pristine platinum (111) surface, one impact of a neutral 6.8 eV Xe atom, angle to normal: 30°, impact parameters: 1.75 Å and 1.50 Å (two top-layer Pt atoms), slab temperature: 0 K, time: at max. force on projectile by r2SCAN molecular dynamics (remark: one trajectory, not a mean) → force acting on the projectile 9.2 eV/Å, distance from the impinging particle to its closest platinum neighbor 2.23 Å, projectile depth below the topmost host atom (negative if above) -1.92 Å, kinetic energy carried by the projectile 3.88 eV